{"compound": "gadolinium aluminum hydride GdAlH6", "space_group": "R-3m, rhombohedral", "method": "HSEsol", "largest local spin magnetic moment μ_spin [Bohr magnetons]": 6.864}
{"compound": "GaIn5N5As", "space_group": "Cm, monoclinic", "system": "ε_biax = +2% in the (001) plane, all other strains zero", "method": "DFT-r2SCAN", "N(E) within ~0.4 eV of E_F [states/eV per atom]": 0.062, "strain-induced change in total energy [meV/atom]": 10.29, "average in-plane stress (σ_xx + σ_yy)/2 (tensile > 0) [GPa]": 4.961}
{"compound": "Fr2PtH4", "space_group": "I4/mmm", "method": "DFT-r2SCAN", "incompressibility [GPa]": 13}
{"compound": "HgZn3S3Se", "space_group": "P3m1", "method": "DFT-PBEsol", "average volume per atom [Å3/atom]": 21.4}